Relaxed structures from a DFT study of Sc on Si's site at the Si core of the basal 90° Shockley partial in SiC (P63mc)

They can include metastable forms and reference structures, such as a clean host or a free molecule. Learned potentials proposed many of the starting structures, and made any amorphous part.

The defect in the dipole's cell (C448ScSi447, charge +2, net moment 1 μB), relaxed in r2SCAN:
896
Lattice="19.5304 -20.1947 -1.4829 17.7455 20.1947 1.5496 0 0 12.3107" pbc="T T T"
C 7.009 -2.978 -0.082
Si 5.331 -2.252 -0.097
C 19.104 -17.966 -0.005
Si 20.905 -17.343 -0.016
C 15.691 -15.416 0.016
C 20.985 -15.45 0.003
Si 17.47 -14.793 0.012
Si 22.778 -14.829 0.004
C 17.499 -12.902 0.025
C 22.814 -12.923 0.025
Si 15.738 -12.267 0.028
Si 21.042 -12.287 0.026
Si 26.388 -12.322 0.044
C 10.426 -10.411 0.03
C 15.735 -10.391 0.041
C 21.05 -10.391 0.04
C 26.396 -10.402 0.047
Si 13.963 -9.771 0.04
Si 19.271 -9.758 0.042
Si 24.614 -9.759 0.044
C 8.646 -7.948 0.006
Si 10.418 -7.351 0.039
C 31.792 -5.287 0.027
Si 6.932 -4.85 -0.031
C 33.715 -2.81 0.015
Si 31.956 -2.125 0.049
C 25.788 -0.262 0.041
C 13.939 -7.895 0.053
C 19.247 -7.861 0.055
C 24.607 -7.84 0.051
C 29.968 -7.827 0.05
Si 15.694 -7.254 0.058
Si 21.018 -7.234 0.055
Si 26.387 -7.2 0.054
C 10.41 -5.505 0.061
C 15.643 -5.371 0.077
C 20.965 -5.339 0.066
C 26.364 -5.277 0.061
Si 12.137 -4.814 0.081
Si 17.39 -4.725 0.075
Si 22.732 -4.702 0.066
Si 28.152 -4.621 0.064
C 12.083 -2.93 0.125
C 17.28 -2.832 0.09
C 22.624 -2.801 0.08
C 28.105 -2.661 0.087
Si 15.481 -2.216 0.108
Si 20.791 -2.19 0.082
Si 26.184 -2.125 0.076
C 15.262 -0.331 0.134
C 20.588 -0.304 0.094
C 32.27 -0.291 0.1
Si 18.772 0.325 0.1
Si 10.319 -2.405 0.154
Si 13.43 0.281 0.187
Si 28.686 0.608 0.251
C 9.898 -0.573 0.451
C 8.309 -0.558 1.103
Si 7.888 -2.389 1.443
C 2.928 -0.317 1.429
Si 4.758 0.293 1.375
Si 26.634 0.585 1.449
C 4.938 2.183 1.439
Si 6.779 2.766 1.442
Si 18.256 -17.327 1.538
C 23.658 -15.472 1.538
C 18.329 -15.437 1.549
Si 20.115 -14.81 1.546
Si 7.764 -7.346 1.539
C 7.777 -5.492 1.523
C 4.433 -2.874 1.454
Si 2.71 -2.212 1.463
C 34.884 -0.282 1.547
Si 36.689 0.338 1.537
C 6.821 4.675 1.496
C 12.205 9.779 1.55
Si 10.428 10.432 1.542
C 15.796 12.313 1.536
C 21.098 12.285 1.537
Si 17.582 12.935 1.533
Si 22.869 12.89 1.537
Si 12.232 12.984 1.526
C 17.638 14.828 1.517
C 22.905 14.765 1.515
Si 14.091 15.491 1.515
Si 19.431 15.455 1.509
C 19.547 17.352 1.482
Si 17.805 17.999 1.49
Si 14.84 -14.767 1.555
C 14.853 -12.89 1.566
C 20.15 -12.911 1.562
C 25.488 -12.948 1.577
Si 13.093 -12.258 1.568
Si 18.384 -12.278 1.565
Si 23.712 -12.3 1.568
C 13.087 -10.398 1.577
C 18.387 -10.39 1.579
C 23.722 -10.393 1.58
Si 11.312 -9.798 1.571
Si 16.613 -9.759 1.581
Si 21.94 -9.758 1.58
Si 27.289 -9.76 1.589
C 11.3 -7.94 1.579
C 16.586 -7.871 1.595
C 21.924 -7.852 1.591
C 27.291 -7.83 1.591
Si 13.052 -7.292 1.593
Si 18.349 -7.241 1.596
Si 23.701 -7.22 1.592
Si 29.077 -7.195 1.592
C 13.017 -5.42 1.616
C 18.293 -5.353 1.61
C 23.661 -5.315 1.602
C 29.09 -5.262 1.587
Si 9.54 -4.914 1.602
Si 14.75 -4.748 1.62
Si 20.05 -4.716 1.608
Si 25.437 -4.666 1.606
Si 30.922 -4.677 1.583
C 14.652 -2.856 1.646
C 19.937 -2.821 1.62
C 25.352 -2.752 1.63
C 30.993 -2.778 1.577
Si 18.124 -2.201 1.629
Si 23.492 -2.17 1.621
Si 34.662 -2.177 1.552
Si 29.213 -2.121 1.578
C 17.929 -0.315 1.641
C 23.276 -0.28 1.631
C 29.682 -0.241 1.56
Si 21.435 0.344 1.628
Si 31.496 0.394 1.566
C 10.512 2.086 1.646
C 15.944 2.204 1.634
C 21.264 2.23 1.607
C 31.594 2.284 1.57
C 26.427 2.416 1.579
Si 12.306 2.77 1.64
Si 17.703 2.84 1.617
Si 22.993 2.885 1.588
Si 33.379 2.895 1.556
Si 28.162 3.055 1.557
C 12.239 4.673 1.598
C 17.618 4.728 1.594
C 22.93 4.76 1.583
C 28.183 4.882 1.579
Si 8.628 5.284 1.56
Si 14.021 5.332 1.594
Si 19.379 5.369 1.587
Si 24.669 5.43 1.574
Si 29.953 5.475 1.569
C 8.636 7.217 1.553
C 13.993 7.241 1.573
C 19.341 7.259 1.572
C 24.648 7.296 1.571
C 29.953 7.333 1.58
Si 12.204 7.863 1.566
Si 17.558 7.883 1.57
Si 22.87 7.897 1.57
Si 28.18 7.933 1.576
C 17.549 9.773 1.555
C 22.857 9.766 1.559
Si 15.775 10.41 1.551
Si 21.087 10.4 1.553
Si 26.395 10.387 1.566
C 9.556 -3.085 1.665
Si 12.866 -2.257 1.672
Si 16.109 0.311 1.663
C 12.58 -0.375 1.754
Si 10.706 0.187 1.889
Si 7.492 0.207 2.751
C 5.618 -0.359 2.885
Si 6.932 -4.849 3.047
C 7.009 -2.978 2.996
Si 5.33 -2.252 2.981
Si 2.076 0.322 2.98
C 7.686 2.105 2.97
C 2.242 2.214 3
Si 4.058 2.825 2.987
Si 5.931 5.329 3.037
Si 22.067 15.425 3.046
C 16.884 17.367 3.034
C 19.106 -17.967 3.074
Si 20.907 -17.344 3.062
C 15.688 -15.417 3.093
C 20.984 -15.45 3.081
Si 17.469 -14.794 3.09
Si 22.778 -14.828 3.082
C 17.498 -12.903 3.102
C 22.814 -12.923 3.103
Si 15.738 -12.269 3.106
Si 21.042 -12.287 3.103
Si 26.388 -12.322 3.122
C 10.427 -10.409 3.108
C 15.734 -10.392 3.117
C 21.05 -10.39 3.117
C 26.397 -10.403 3.126
Si 13.963 -9.77 3.118
Si 19.271 -9.758 3.119
Si 24.617 -9.757 3.121
C 8.645 -7.949 3.084
C 13.939 -7.895 3.131
C 19.248 -7.861 3.132
C 24.612 -7.836 3.129
C 29.972 -7.835 3.132
Si 10.418 -7.351 3.117
Si 15.694 -7.254 3.136
Si 21.019 -7.233 3.132
Si 26.395 -7.197 3.131
C 10.41 -5.505 3.139
C 20.967 -5.339 3.143
C 26.384 -5.269 3.135
C 31.809 -5.322 3.122
Si 22.733 -4.699 3.142
Si 28.186 -4.623 3.125
C 33.731 -2.808 3.101
C 28.196 -2.65 3.117
Si 31.97 -2.161 3.109
Si 26.302 -2.113 3.137
C 32.249 -0.263 3.117
C 26.154 -0.196 3.142
Si 24.104 0.412 3.144
Si 34.064 0.355 3.093
Si 29.083 0.568 3.058
C 34.209 2.245 3.097
C 23.886 2.272 3.137
C 28.984 2.37 3.1
Si 9.546 2.691 3.137
Si 20.362 2.856 3.144
Si 25.577 2.989 3.121
Si 30.794 2.965 3.095
C 9.529 4.626 3.116
C 14.939 4.712 3.137
C 20.283 4.738 3.128
C 25.555 4.836 3.123
C 30.803 4.821 3.108
Si 11.321 5.295 3.128
Si 16.71 5.356 3.13
Si 22.032 5.387 3.121
Si 27.302 5.484 3.114
C 11.311 7.22 3.107
C 16.672 7.254 3.112
C 21.999 7.268 3.11
C 27.296 7.334 3.116
Si 9.531 7.86 3.092
Si 14.884 7.875 3.109
Si 20.219 7.887 3.108
Si 25.519 7.92 3.111
C 9.536 9.785 3.081
C 14.88 9.776 3.093
C 20.207 9.769 3.095
C 25.51 9.775 3.105
Si 13.102 10.418 3.085
Si 18.436 10.407 3.091
Si 23.735 10.391 3.096
C 13.119 12.338 3.07
C 18.454 12.302 3.075
C 23.737 12.261 3.08
Si 14.916 12.947 3.071
Si 20.231 12.921 3.072
C 14.966 14.845 3.057
C 20.285 14.809 3.052
Si 16.773 15.469 3.052
C 15.643 -5.371 3.154
Si 12.136 -4.815 3.159
Si 17.389 -4.726 3.152
C 12.083 -2.931 3.203
C 17.277 -2.833 3.167
C 22.627 -2.799 3.153
Si 10.318 -2.405 3.232
Si 15.479 -2.216 3.186
Si 20.794 -2.192 3.157
C 15.259 -0.332 3.211
C 20.604 -0.305 3.163
Si 18.778 0.326 3.172
C 13.249 2.172 3.19
C 18.616 2.217 3.156
Si 15.021 2.82 3.169
Si 13.428 0.281 3.265
C 9.897 -0.573 3.529
C 8.309 -0.557 4.18
C 4.433 -2.874 4.533
Si 7.888 -2.389 4.521
Si 2.71 -2.212 4.542
C 2.93 -0.317 4.509
Si 4.76 0.293 4.454
C 4.939 2.183 4.517
Si 6.78 2.766 4.52
Si 18.253 -17.327 4.615
C 23.658 -15.472 4.616
C 18.328 -15.437 4.626
Si 14.84 -14.765 4.636
Si 20.114 -14.81 4.623
C 14.855 -12.887 4.643
C 20.15 -12.911 4.639
Si 13.093 -12.259 4.645
Si 18.384 -12.278 4.643
Si 23.712 -12.3 4.646
Si 7.764 -7.346 4.617
C 7.777 -5.492 4.601
C 30.996 -2.766 4.649
Si 34.67 -2.184 4.639
Si 29.208 -2.118 4.645
C 34.887 -0.289 4.629
C 29.583 -0.219 4.597
Si 36.695 0.336 4.617
Si 31.474 0.416 4.627
C 31.581 2.291 4.637
Si 33.379 2.897 4.635
C 6.821 4.675 4.574
C 28.182 4.866 4.647
Si 8.628 5.284 4.638
C 8.636 7.217 4.631
C 19.342 7.259 4.649
Si 12.205 7.862 4.644
Si 17.558 7.883 4.648
Si 22.868 7.901 4.648
C 12.207 9.778 4.628
C 17.549 9.774 4.633
C 22.855 9.768 4.637
Si 10.429 10.427 4.621
Si 15.774 10.41 4.629
Si 21.086 10.401 4.631
Si 26.395 10.386 4.645
C 15.795 12.313 4.614
C 21.097 12.286 4.614
Si 17.581 12.934 4.611
Si 22.868 12.891 4.615
Si 12.24 12.966 4.614
C 17.638 14.828 4.594
C 22.905 14.765 4.593
Si 14.099 15.483 4.597
Si 19.431 15.454 4.587
C 19.549 17.351 4.56
Si 17.807 17.998 4.568
C 18.008 19.894 4.555
C 25.488 -12.949 4.654
C 13.087 -10.398 4.653
C 18.387 -10.391 4.655
C 23.723 -10.393 4.657
Si 11.312 -9.798 4.65
Si 16.613 -9.76 4.658
Si 21.941 -9.757 4.658
Si 27.29 -9.76 4.667
C 11.3 -7.94 4.657
C 16.586 -7.871 4.672
C 21.927 -7.85 4.668
C 27.294 -7.829 4.669
Si 13.052 -7.292 4.671
Si 18.349 -7.241 4.673
Si 23.705 -7.217 4.669
Si 29.08 -7.194 4.67
C 13.017 -5.42 4.693
C 18.293 -5.353 4.687
C 23.669 -5.309 4.675
C 29.094 -5.256 4.666
Si 9.54 -4.914 4.68
Si 14.749 -4.748 4.698
Si 20.049 -4.716 4.684
Si 25.449 -4.656 4.672
Si 30.926 -4.678 4.66
C 9.556 -3.085 4.743
C 14.651 -2.856 4.724
C 19.934 -2.821 4.692
C 25.383 -2.732 4.672
Si 18.123 -2.202 4.704
Si 23.509 -2.168 4.68
C 17.93 -0.315 4.712
C 23.313 -0.276 4.684
Si 16.109 0.311 4.738
Si 21.447 0.346 4.689
C 10.512 2.086 4.723
C 15.945 2.204 4.71
C 21.265 2.231 4.683
C 26.438 2.393 4.682
Si 12.305 2.77 4.717
Si 17.704 2.84 4.693
Si 22.991 2.888 4.68
Si 28.169 3.034 4.659
C 12.239 4.673 4.675
C 17.619 4.728 4.671
C 22.929 4.763 4.663
Si 14.022 5.332 4.671
Si 19.381 5.369 4.664
Si 24.663 5.443 4.659
Si 29.951 5.467 4.65
C 13.993 7.241 4.651
C 24.645 7.305 4.651
C 29.953 7.327 4.655
Si 28.181 7.935 4.654
Si 12.866 -2.257 4.75
C 12.579 -0.375 4.831
Si 26.595 0.578 4.79
Si 10.705 0.187 4.966
Si 7.492 0.207 5.829
C 5.619 -0.359 5.964
C 7.687 2.105 6.048
Si 20.903 -17.344 6.14
Si 6.932 -4.85 6.125
C 7.009 -2.978 6.073
Si 5.33 -2.252 6.059
C 32.228 -0.263 6.143
Si 2.075 0.322 6.059
Si 28.922 0.572 6.118
C 2.241 2.214 6.079
Si 4.058 2.825 6.065
Si 5.931 5.329 6.114
C 14.97 14.845 6.14
C 20.284 14.809 6.13
Si 22.067 15.424 6.124
Si 16.776 15.467 6.133
C 16.89 17.365 6.115
C 19.102 -17.966 6.151
C 15.689 -15.417 6.169
C 20.984 -15.45 6.158
Si 17.468 -14.794 6.169
Si 22.778 -14.829 6.159
C 17.499 -12.902 6.18
C 22.814 -12.923 6.18
Si 15.739 -12.267 6.185
Si 21.042 -12.287 6.18
Si 26.388 -12.322 6.2
C 10.426 -10.411 6.186
C 15.735 -10.391 6.194
C 21.05 -10.391 6.193
C 26.396 -10.403 6.203
Si 13.963 -9.771 6.196
Si 19.271 -9.758 6.196
Si 24.616 -9.757 6.199
C 8.646 -7.949 6.162
C 13.939 -7.895 6.208
C 19.248 -7.861 6.209
C 24.611 -7.836 6.206
C 29.971 -7.835 6.21
Si 10.418 -7.351 6.195
Si 15.694 -7.254 6.213
Si 21.019 -7.233 6.209
Si 26.394 -7.196 6.206
C 10.41 -5.505 6.217
C 15.643 -5.371 6.232
C 20.967 -5.338 6.218
C 26.379 -5.266 6.208
C 31.808 -5.32 6.201
Si 12.136 -4.814 6.236
Si 17.389 -4.726 6.229
Si 22.733 -4.699 6.214
Si 28.177 -4.613 6.2
C 17.278 -2.833 6.243
C 22.626 -2.798 6.212
C 33.726 -2.807 6.183
C 28.172 -2.626 6.187
Si 20.794 -2.191 6.224
Si 31.963 -2.158 6.181
Si 26.248 -2.113 6.227
C 20.601 -0.303 6.224
Si 18.777 0.326 6.241
Si 34.051 0.355 6.165
C 18.614 2.217 6.232
C 34.205 2.245 6.169
C 23.876 2.264 6.222
C 29.007 2.398 6.185
Si 9.546 2.692 6.215
Si 15.021 2.82 6.246
Si 20.36 2.855 6.222
Si 25.564 2.994 6.227
Si 30.787 2.968 6.187
C 9.53 4.626 6.194
C 14.939 4.711 6.214
C 20.282 4.738 6.205
C 25.55 4.84 6.198
C 30.81 4.827 6.183
Si 11.322 5.295 6.206
Si 16.71 5.356 6.207
Si 22.031 5.387 6.202
Si 27.302 5.481 6.191
C 11.312 7.22 6.185
C 16.673 7.254 6.189
C 21.999 7.268 6.189
C 27.296 7.331 6.19
Si 9.531 7.859 6.171
Si 14.885 7.873 6.187
Si 20.219 7.887 6.186
Si 25.519 7.919 6.191
C 9.536 9.783 6.16
C 14.882 9.774 6.171
C 20.206 9.769 6.173
C 25.51 9.775 6.184
Si 13.105 10.414 6.166
Si 18.436 10.407 6.169
Si 23.735 10.39 6.174
C 13.124 12.328 6.155
C 18.453 12.302 6.153
C 23.737 12.261 6.158
Si 14.918 12.945 6.152
Si 20.231 12.921 6.15
C 12.083 -2.931 6.281
Si 10.319 -2.405 6.309
Si 15.48 -2.216 6.262
C 15.26 -0.332 6.287
C 25.929 -0.226 6.305
Si 13.429 0.281 6.341
Si 24.061 0.387 6.256
C 13.249 2.172 6.267
C 9.898 -0.573 6.606
C 8.309 -0.558 7.258
Si 4.759 0.293 7.532
C 4.433 -2.874 7.611
Si 7.888 -2.389 7.598
Si 2.71 -2.212 7.62
C 2.929 -0.317 7.588
C 29.626 -0.222 7.649
C 4.938 2.183 7.595
Si 6.779 2.766 7.597
C 19.548 17.351 7.639
C 18.007 19.894 7.635
Si 18.244 -17.328 7.693
C 23.657 -15.472 7.693
C 18.33 -15.436 7.703
Si 14.841 -14.763 7.714
Si 20.113 -14.81 7.7
C 14.857 -12.884 7.721
C 20.151 -12.911 7.716
C 25.487 -12.949 7.732
Si 13.094 -12.262 7.723
Si 18.386 -12.276 7.72
Si 23.711 -12.3 7.723
C 13.086 -10.4 7.732
C 18.388 -10.389 7.732
C 23.722 -10.393 7.734
Si 11.312 -9.8 7.728
Si 16.613 -9.759 7.736
Si 21.939 -9.759 7.735
Si 27.288 -9.759 7.744
C 11.3 -7.941 7.735
C 16.586 -7.871 7.749
C 21.922 -7.854 7.746
C 27.29 -7.828 7.745
Si 7.764 -7.346 7.695
Si 13.052 -7.292 7.749
Si 23.698 -7.222 7.746
Si 29.075 -7.19 7.745
C 7.777 -5.492 7.678
C 29.084 -5.255 7.739
Si 25.43 -4.672 7.746
Si 30.915 -4.67 7.735
C 25.332 -2.767 7.738
C 30.979 -2.771 7.718
Si 34.658 -2.175 7.723
Si 29.196 -2.098 7.714
C 34.874 -0.282 7.707
Si 36.683 0.338 7.694
Si 31.443 0.396 7.682
C 31.589 2.284 7.706
Si 33.372 2.893 7.714
Si 28.165 3.048 7.731
C 6.821 4.675 7.651
C 17.618 4.728 7.748
C 22.927 4.761 7.743
C 28.182 4.878 7.723
Si 8.628 5.284 7.715
Si 14.022 5.332 7.749
Si 19.379 5.369 7.742
Si 24.666 5.433 7.745
Si 29.953 5.473 7.726
C 8.636 7.217 7.709
C 13.994 7.24 7.728
C 19.341 7.259 7.727
C 24.647 7.298 7.732
C 29.953 7.332 7.73
Si 12.205 7.862 7.723
Si 17.558 7.883 7.726
Si 22.869 7.898 7.727
Si 28.18 7.931 7.733
C 12.207 9.778 7.708
C 17.549 9.774 7.711
C 22.856 9.767 7.715
Si 10.429 10.428 7.699
Si 15.774 10.41 7.708
Si 21.087 10.4 7.709
Si 26.395 10.387 7.723
C 15.795 12.314 7.695
C 21.097 12.285 7.692
Si 17.581 12.934 7.69
Si 22.869 12.89 7.692
Si 12.24 12.967 7.692
C 17.637 14.828 7.675
C 22.905 14.765 7.671
Si 14.097 15.485 7.679
Si 19.431 15.454 7.666
Si 17.806 17.998 7.65
Si 18.349 -7.241 7.75
C 13.017 -5.42 7.771
C 18.294 -5.352 7.764
C 23.655 -5.319 7.751
Si 9.54 -4.914 7.757
Si 14.75 -4.748 7.775
Si 20.05 -4.715 7.76
C 9.556 -3.085 7.82
C 14.652 -2.856 7.802
C 19.938 -2.819 7.766
Si 12.867 -2.257 7.828
Si 18.125 -2.2 7.779
Si 23.475 -2.171 7.755
C 17.929 -0.314 7.785
C 23.225 -0.285 7.766
Si 16.109 0.312 7.813
Si 21.414 0.341 7.768
C 10.513 2.086 7.801
C 15.943 2.204 7.787
C 21.255 2.23 7.762
C 26.424 2.409 7.754
Si 12.306 2.77 7.795
Si 17.702 2.84 7.77
Si 22.985 2.884 7.763
C 12.24 4.673 7.753
C 12.581 -0.375 7.909
Si 26.579 0.568 7.913
Si 10.706 0.187 8.044
Si 7.492 0.207 8.906
C 5.619 -0.359 9.041
Si 28.669 0.594 9.014
Si 5.331 -2.252 9.136
C 32.242 -0.286 9.149
Si 2.071 0.323 9.136
C 7.687 2.105 9.126
Si 4.056 2.825 9.143
C 19.1 -17.966 9.228
Si 20.901 -17.344 9.217
C 15.705 -15.399 9.248
C 20.983 -15.45 9.236
Si 17.472 -14.786 9.245
Si 22.777 -14.829 9.236
C 8.646 -7.949 9.24
Si 6.932 -4.85 9.203
C 7.009 -2.978 9.151
C 28.098 -2.657 9.227
Si 31.947 -2.12 9.235
Si 34.006 0.36 9.247
C 2.239 2.214 9.156
C 34.201 2.249 9.249
C 29.026 2.392 9.247
Si 5.931 5.329 9.192
Si 9.531 7.86 9.249
C 9.535 9.785 9.239
C 14.88 9.776 9.249
Si 13.102 10.419 9.247
Si 18.436 10.407 9.247
C 13.119 12.339 9.239
C 18.454 12.302 9.231
C 23.737 12.26 9.236
Si 14.916 12.948 9.232
Si 20.231 12.921 9.228
C 14.965 14.847 9.222
C 20.285 14.809 9.208
Si 22.067 15.424 9.202
Si 16.772 15.47 9.212
C 16.882 17.368 9.195
C 17.504 -12.896 9.258
C 22.814 -12.923 9.258
Si 15.741 -12.267 9.261
Si 21.042 -12.287 9.258
Si 26.388 -12.321 9.278
C 10.428 -10.413 9.263
C 15.735 -10.39 9.272
C 21.049 -10.392 9.271
C 26.396 -10.402 9.281
Si 13.963 -9.771 9.273
Si 19.27 -9.758 9.274
Si 24.614 -9.759 9.276
C 13.939 -7.895 9.286
C 19.246 -7.862 9.287
C 24.606 -7.841 9.284
C 29.967 -7.825 9.289
Si 10.418 -7.351 9.272
Si 15.694 -7.254 9.291
Si 21.016 -7.235 9.287
Si 26.387 -7.2 9.284
C 10.41 -5.505 9.294
C 15.644 -5.371 9.31
C 20.963 -5.34 9.297
C 26.362 -5.279 9.285
C 31.789 -5.284 9.292
Si 12.137 -4.814 9.314
Si 17.39 -4.725 9.307
Si 22.729 -4.704 9.294
Si 28.149 -4.616 9.263
C 17.281 -2.831 9.322
C 22.617 -2.805 9.297
C 33.709 -2.807 9.267
Si 15.482 -2.216 9.34
Si 20.786 -2.189 9.306
Si 26.174 -2.126 9.278
C 20.575 -0.304 9.307
C 25.762 -0.265 9.34
Si 18.767 0.325 9.321
Si 23.998 0.362 9.326
C 13.249 2.172 9.345
C 18.608 2.216 9.31
C 23.87 2.255 9.302
Si 9.546 2.691 9.293
Si 15.022 2.82 9.324
Si 20.353 2.855 9.3
Si 25.576 2.96 9.304
Si 30.799 2.967 9.262
C 9.53 4.626 9.272
C 14.939 4.711 9.292
C 20.278 4.738 9.283
C 25.554 4.818 9.288
C 30.81 4.836 9.251
Si 11.322 5.295 9.284
Si 16.71 5.356 9.285
Si 22.028 5.387 9.279
Si 27.305 5.468 9.274
C 11.311 7.22 9.263
C 16.672 7.254 9.267
C 21.997 7.269 9.267
C 27.297 7.324 9.271
Si 14.884 7.875 9.265
Si 20.218 7.887 9.264
Si 25.521 7.918 9.269
C 20.206 9.769 9.25
C 25.511 9.774 9.261
Si 23.736 10.39 9.252
C 12.083 -2.93 9.358
Si 10.319 -2.405 9.387
C 15.263 -0.331 9.365
Si 13.431 0.281 9.419
C 9.898 -0.573 9.684
C 8.31 -0.558 10.336
Si 4.758 0.293 10.609
C 4.433 -2.874 10.688
Si 7.889 -2.389 10.676
Si 2.709 -2.212 10.697
C 2.928 -0.317 10.663
C 4.938 2.183 10.672
Si 6.779 2.766 10.675
C 6.821 4.675 10.729
C 22.905 14.765 10.749
Si 19.431 15.455 10.743
C 19.547 17.352 10.716
Si 17.804 17.999 10.726
C 18 19.895 10.711
Si 18.247 -17.327 10.77
C 23.657 -15.472 10.771
C 18.33 -15.435 10.782
Si 14.843 -14.761 10.787
Si 20.114 -14.81 10.779
C 14.858 -12.883 10.799
C 20.151 -12.911 10.795
C 25.487 -12.949 10.81
Si 13.094 -12.261 10.8
Si 18.386 -12.276 10.799
Si 23.711 -12.301 10.801
C 13.087 -10.4 10.809
C 18.388 -10.389 10.812
C 23.721 -10.394 10.813
Si 11.312 -9.799 10.804
Si 16.613 -9.759 10.814
Si 21.938 -9.76 10.813
Si 27.288 -9.758 10.822
C 11.3 -7.941 10.812
C 16.586 -7.871 10.828
C 21.921 -7.855 10.824
C 27.288 -7.825 10.824
Si 7.764 -7.346 10.772
Si 13.052 -7.292 10.826
Si 18.349 -7.241 10.829
Si 23.697 -7.223 10.825
Si 29.071 -7.18 10.824
C 7.777 -5.492 10.756
C 13.018 -5.42 10.849
C 18.294 -5.352 10.843
C 23.653 -5.321 10.832
C 29.065 -5.229 10.819
Si 9.54 -4.914 10.835
Si 20.05 -4.715 10.84
Si 25.429 -4.676 10.83
Si 30.874 -4.605 10.814
C 25.332 -2.772 10.836
C 30.876 -2.599 10.804
Si 23.466 -2.17 10.841
Si 34.656 -2.176 10.791
Si 28.933 -2.073 10.809
C 23.178 -0.291 10.849
C 34.862 -0.285 10.778
C 28.554 -0.176 10.799
Sc 31.035 0.3 10.79
Si 36.674 0.338 10.769
Si 26.606 0.404 10.831
C 21.248 2.229 10.839
C 26.481 2.294 10.822
C 31.607 2.385 10.796
Si 17.702 2.84 10.85
Si 22.978 2.882 10.83
Si 33.362 2.906 10.791
Si 28.188 3 10.802
C 12.239 4.673 10.831
C 17.618 4.727 10.827
C 22.923 4.761 10.818
C 28.186 4.847 10.805
Si 8.627 5.284 10.793
Si 14.022 5.332 10.827
Si 19.379 5.368 10.82
Si 24.662 5.437 10.813
Si 29.957 5.457 10.803
C 8.636 7.217 10.787
C 13.993 7.241 10.806
C 19.341 7.259 10.805
C 24.644 7.301 10.807
C 29.953 7.322 10.81
Si 12.204 7.863 10.8
Si 17.558 7.883 10.804
Si 22.868 7.899 10.804
Si 28.183 7.929 10.809
C 12.205 9.78 10.785
C 17.549 9.773 10.788
C 22.856 9.767 10.792
Si 10.428 10.433 10.778
Si 15.775 10.41 10.785
Si 21.087 10.4 10.787
Si 26.396 10.385 10.8
C 15.796 12.313 10.771
C 21.097 12.285 10.77
Si 17.582 12.935 10.767
Si 22.869 12.89 10.77
Si 12.231 12.986 10.778
C 17.638 14.828 10.751
Si 14.088 15.493 10.76
Si 14.751 -4.748 10.853
C 9.556 -3.085 10.898
C 14.653 -2.856 10.879
C 19.939 -2.819 10.851
Si 12.867 -2.257 10.905
Si 18.126 -2.2 10.861
C 17.931 -0.314 10.871
Si 16.11 0.312 10.895
Si 21.396 0.338 10.851
C 10.513 2.086 10.879
C 15.943 2.204 10.867
Si 12.306 2.77 10.873
C 12.582 -0.375 10.986
Si 10.706 0.187 11.122
Si 7.492 0.207 11.984
C 5.618 -0.359 12.118
Si 2.071 0.323 12.212
C 7.686 2.105 12.203
C 2.24 2.214 12.232
Si 4.057 2.825 12.22
Si 34.023 0.36 12.317
C 34.205 2.249 12.327
Si 25.577 2.961 12.339
Si 30.804 2.973 12.328
C 9.529 4.626 12.349
C 25.555 4.819 12.339
Si 5.931 5.329 12.27
Si 27.305 5.469 12.34
C 11.311 7.22 12.34
C 16.672 7.254 12.345
C 21.998 7.268 12.344
C 27.298 7.324 12.346
Si 9.53 7.86 12.326
Si 14.884 7.875 12.342
Si 20.218 7.887 12.342
Si 25.521 7.917 12.343
C 9.534 9.786 12.315
C 14.88 9.776 12.326
C 20.207 9.769 12.328
C 25.511 9.774 12.339
Si 13.102 10.419 12.321
Si 18.436 10.407 12.324
Si 23.736 10.39 12.329
C 13.121 12.336 12.309
C 18.455 12.302 12.308
C 23.737 12.26 12.313
Si 14.917 12.947 12.307
Si 20.232 12.921 12.305
C 14.967 14.844 12.293
C 20.285 14.809 12.285
Si 22.067 15.425 12.279
Si 16.772 15.469 12.287
C 16.882 17.369 12.269
Si 24.018 0.364 12.361
C 13.249 2.172 12.423
C 18.611 2.216 12.392
C 23.874 2.255 12.36
C 29.032 2.405 12.355
Si 9.546 2.691 12.37
Si 15.021 2.82 12.402
Si 20.357 2.855 12.378
C 14.938 4.712 12.37
C 20.28 4.738 12.362
C 30.812 4.839 12.354
Si 11.321 5.295 12.361
Si 16.71 5.356 12.363
Si 22.029 5.387 12.355
C 18 19.895 13.785
